Computed values

compound & space group & system & functional & result \\
\hline
InGaO3 & R32 & - & DFT-LDA & average electron effective mass 0.15 m0 \\
tetragonal PrAu2Al2 intermetallic & P4/nmm & (110)-plane biaxial strain: -1.5% & SevenNet-l3i5 (machine-learned potential) & V/N 20.7 Å³/atom \\
monoclinic HfMgSi2O7 & C2 & - & HSE06@PBE & calculated band-gap energy 6.64 eV \\
monoclinic LiNiSe2S2 & P2/m & keeping the NiCuSe2S2 lattice & GGA-PBEsol & density of states within about 0.2 eV of the Fermi energy 0.514 states/eV per atom \\